DFT results

| crystal | system | functional | remark | intrinsic coercive field from the maximum slope of the switching path, forward [MV/cm] | homogeneous-switching coercive field from the path's steepest slope, backward [MV/cm] |
|---|---|---|---|---|---|
| HfO2:(Sc,Ta) in the polar Pca2₁ phase, on 6.25% and 6.25% of cation sites respectively | no applied stress, one quasirandom Hf28Sc2Ta2O64 supercell, single-domain homogeneous reversal by way of the T phase (P4_2/nmc) | DFT-LDA | the same calculation in r2SCAN+rVV10 missed its lab check; real films switch at far lower fields | 18.2 | 20.0 |
| polar orthorhombic (Pca21) HfO2 | (111) film at +3% biaxial strain, uniform polarization reversal with oxygen crossing the cation planes, through Pbcm | DFT-LDA | the same calculation in r2SCAN+rVV10 missed its lab check; real films switch at far lower fields | 19.2 | 19.2 |
| polar orthorhombic (Pca21) ZrO2 with Ga on 3.12% of the cation sites, Sc on 3.12% of the cation sites and compensating vacancies on 1.56% of the O sites | stress-free, one quasi-random Zr30GaScO63 cell, uniform polarization reversal with the polar and spacer layers swapping roles | r²SCAN+rVV10 | this method missed its lab check; real films switch at far lower fields | 6.8 | 5.5 |
| polar orthorhombic (Pca21) HfO2 with Ta on 3.12% of the cation sites and N on 1.56% of the anion sites | no applied stress, one quasirandom Hf31TaO63N supercell, single-domain homogeneous reversal by way of the T phase (P4_2/nmc) | r²SCAN+rVV10 | this method missed its lab check; real films switch at far lower fields | 19.5 | 19.9 |
| ZrO2:(Gd,Nb) in the polar Pca2₁ phase, on 3.12% and 3.12% of cation sites respectively | no applied stress, one quasirandom Zr30GdNbO64 supercell, single-domain homogeneous reversal by way of the T phase (P4_2/nmc) | DFT (PBEsol) | the same calculation in r2SCAN+rVV10 missed its lab check; real films switch at far lower fields | 9.7 | 9.8 |
| polar orthorhombic (Pca21) ZrO2 with Al on 6.25% of the cation sites and F on 3.12% of the anion sites | stress-free, one quasi-random Zr30Al2O62F2 cell, uniform polarization reversal with the polar and spacer layers swapping roles | DFT (PBEsol) | the same calculation in r2SCAN+rVV10 missed its lab check; real films switch at far lower fields | 8.3 | 4.2 |
| polar orthorhombic (Pca2_1) HfO2, La on 3.12% of cation sites, Al on 3.12% of cation sites, compensating O vacancies on 1.56% of O sites | no applied stress, one quasirandom Hf30LaAlO63 supercell, single-domain homogeneous reversal by way of the T phase (P4_2/nmc) | DFT-LDA | the same calculation in r2SCAN+rVV10 missed its lab check; the tetragonal structure is distorted; real films switch at far lower fields | 15.5 | 11.0 |
| polar orthorhombic (Pca21) Hf0.5Zr0.5O2 with Sc on 6.25% of the cation sites and compensating vacancies on 1.56% of the O sites | (111) film at 0% biaxial strain, one quasi-random Hf15Zr15Sc2O63 cell, uniform polarization reversal through the tetragonal structure | r2SCAN meta-GGA | the same calculation in r2SCAN+rVV10 missed its lab check; real films switch at far lower fields | 11.8 | 11.0 |
| wurtzite GaN with 16.7% La on the cation sublattice | Ga40La8N48 SQS (one configuration), (0001) film strained biaxially by +2%, homogeneous +P to -P or reverse switching through the layered hexagonal structure | r2SCAN meta-GGA | the same calculation in r2SCAN+rVV10 missed its lab check; real films switch at far lower fields | 33.8 | 34.0 |
| wurtzite Al0.75Sc0.25N with compensating vacancies on 4.17% of the cation sites and compensating vacancies on 4.17% of the N sites | stress-free, one quasi-random Al34Sc12N46 cell, uniform polarization reversal through the layered hexagonal structure | r2SCAN meta-GGA | the same calculation in r2SCAN+rVV10 missed its lab check; real films switch at far lower fields | 14.6 | 16.8 |
| polar orthorhombic (Pca21) ZrO2 with Al on 6.25% of the cation sites and compensating vacancies on 1.56% of the O sites | (001) film, -2% biaxial strain, Zr30Al2O63 SQS cell, homogeneous polarization switching via Pbcm with O crossing the cation planes | DFT-LDA | the same calculation in r2SCAN+rVV10 missed its lab check; real films switch at far lower fields | 16.1 | 12.5 |
| zinc- and titanium-codoped wurtzite GaN, with 25% and 25% of cation sites occupied, respectively | no applied stress, one quasirandom Ga24Zn12Ti12N48 supercell, single-domain homogeneous reversal by way of the h-BN-type structure | r2SCAN meta-GGA | the same calculation in r2SCAN+rVV10 missed its lab check; real films switch at far lower fields | 24.1 | 22.2 |
| wurtzite AlN with Ca on 16.7% of the cation sites and Zr on 16.7% of the cation sites | stress-free, one quasi-random Al32Ca8Zr8N48 cell, uniform polarization reversal through the layered hexagonal structure | r²SCAN+rVV10 | this method missed its lab check; real films switch at far lower fields | 20.5 | 19.8 |
| polar orthorhombic (Pca21) ZrO2 with Cd on 6.25% of the cation sites and compensating vacancies on 3.12% of the O sites | unstressed, a single quasi-random Zr30Cd2O62 supercell, uniform P reversal in which polar and spacer layers trade places | r2SCAN meta-GGA | the same calculation in r2SCAN+rVV10 missed its lab check; real films switch at far lower fields | 8.1 | 3.1 |
| wurtzite AlN co-doped with Zn on 2.08% of cation sites and O on 2.08% of anion sites | no applied stress, one quasirandom Al47ZnN47O supercell, single-domain homogeneous reversal by way of the h-BN-type structure | DFT-LDA | the same calculation in r2SCAN+rVV10 missed its lab check; real films switch at far lower fields | 28.3 | 28.2 |
| ZrO2:Ce (Pca2₁, Ce on 9.38% of cation sites) | unstressed, a single quasi-random Zr29Ce3O64 supercell, uniform P reversal in which polar and spacer layers trade places | DFT-LDA | the same calculation in r2SCAN+rVV10 missed its lab check; real films switch at far lower fields | 7.5 | 7.5 |
| polar orthorhombic (Pca21) Hf0.5Zr0.5O2 with Gd on 6.25% of the cation sites and compensating vacancies on 1.56% of the O sites | (111) layer under equibiaxial strain of +3%, one Hf15Zr15Gd2O63 special quasi-random cell, domain-wall-free polarization reversal through the tetragonal phase | r2SCAN meta-GGA | the same calculation in r2SCAN+rVV10 missed its lab check; real films switch at far lower fields | 13.9 | 1.7 |
| HfO2:Ti (Pca2₁, Ti on 25% of cation sites) | unstressed, a single quasi-random Hf24Ti8O64 supercell, uniform P reversal in which polar and spacer layers trade places | DFT-LDA | the same calculation in r2SCAN+rVV10 missed its lab check; real films switch at far lower fields | 10.2 | 11.1 |
| polar orthorhombic (Pca21) Hf0.5Zr0.5O2 with Ga on 6.25% of the cation sites and compensating vacancies on 1.56% of the O sites | (001)-oriented film at -3% epitaxial strain, biaxial, one Hf15Zr15Ga2O63 special quasirandom structure, uniform switching in which polar layers become spacers and vice versa | r²SCAN+rVV10 | this method missed its lab check; real films switch at far lower fields | 9.7 | 7.8 |
| Ge-doped o-ZrO2 (Pca2₁) at 6.25% of the cation sites, with the dopants layered in successive adjacent cation planes perpendicular to b | zero stress, Zr30Ge2O64 supercell, homogeneous switching via Pbcm with O atoms crossing the cation planes | r2SCAN meta-GGA | the same calculation in r2SCAN+rVV10 missed its lab check; real films switch at far lower fields | 17.7 | 18.8 |
| HfO2:Te (Pca2₁, Te on 3.12% of cation sites) | zero stress, one Hf31TeO64 SQS supercell, coherent switching, oxygen moving across the cation planes, Pbcm pathway | r²SCAN+rVV10 | this method missed its lab check; real films switch at far lower fields | 18.2 | 18.3 |
| HfO2:Ce (Pca2₁, Ce on 6.25% of cation sites) | (111) film, +1% biaxial strain, Hf30Ce2O64 SQS cell, homogeneous polarization switching via Pbcm with O crossing the cation planes | DFT (PBEsol) | the same calculation in r2SCAN+rVV10 missed its lab check; real films switch at far lower fields | 17.9 | 18.1 |
| wurtzite ZnO with 50% Cd on the cation sublattice | no applied stress, one quasirandom Zn24Cd24O48 supercell, single-domain homogeneous reversal by way of the h-BN-type structure | r²SCAN+rVV10 | this method missed its lab check; real films switch at far lower fields | 10.0 | 9.8 |
| polar orthorhombic (Pca21) ZrO2 with Lu on 6.25% of the cation sites and compensating vacancies on 1.56% of the O sites | unstressed, a single quasi-random Zr30Lu2O63 supercell, uniform P reversal in which polar and spacer layers trade places | DFT-LDA | the same calculation in r2SCAN+rVV10 missed its lab check; real films switch at far lower fields | 10.0 | 7.8 |